Computed values

Crystal  System  Theory  Result
Si substituting for Mo at the Σ9 (114)[1-10] symmetric tilt grain boundary in bcc Mo  areal density of 1 Si per 0.21 nm² of interface, extension normal to the interface at 0 K, in-plane cell vectors frozen, 36-site bicrystal, minimum width 4.5 Å, interfaces 14 Å apart, strain relative to the Si-free bicrystal length, tensile stress positive  DFT-r2SCAN  normal traction at 0% strain 7.7 GPa; normal traction at 3% strain 15.9 GPa; normal traction at 6% strain 21.5 GPa; normal traction at 9% strain 25.5 GPa; normal traction at 10.5% strain 26.3 GPa; normal traction at 11.25% strain 25.6 GPa
perfect crystal of fcc Cu  uniaxial tensile strain perpendicular to (310) at 0 K, no Poisson contraction or shear, minimal cell precluding slip, positive in tension  RPBE  normal traction at 18% strain 16.0 GPa; normal traction at 21% strain 16.9 GPa; normal traction at 24% strain 17.6 GPa; normal traction at 27% strain 18.0 GPa; normal traction at 30% strain 18.2 GPa; normal traction at 33% strain 18.2 GPa